DFT-r2SCAN gives a (101)-oriented Mo$_{3}$Si$_{4}$ surface (I4/mmm, #139) (terminated by Si over Mo, Si, Mo, Si and Mo) a workfunction of 4.47 eV.

DFT-r2SCAN gives a (001)-oriented La$_{3}$Ni$_{4}$Al$_{2}$ surface (C2/m, #12) (terminated by La over Ni) a La surface-atom displacement along the outward normal, referenced to the slab center of 0.07 Å.

r2SCAN+rVV10 with HSE06 band edges gives Cr on Cd's site in Cd2SeS (P3m1) (site 1b at 1/3 2/3 0.48) an unpaired-spin count for q = +2 of 2, an unpaired-spin count for q = +1 of 3 and an unpaired-spin count for q = 0 of 4.

r2SCAN with HSE06 band edges gives the boron self-interstitial (B$_{i}$) in dicalcium hexaborate (P2$_{1}$/c, #14) (remark: further charges may be stable) a zero-phonon line for electron capture in charge state +3 of 4.47 eV, a reorganization energy for electron capture by the q = +3 defect of 2.35 eV, a mean phonon energy ħω for electron capture at q = +3 of 74 meV, a Huang–Rhys factor (lower bound) for electron capture in the +3 charge state of 31.7, a classical barrier height E$_{b}$ for radiationless electron capture at defect charge +3 of 0.47 eV and a free-to-bound emission peak (radiative electron capture, initial q = +3) of 2.11 eV.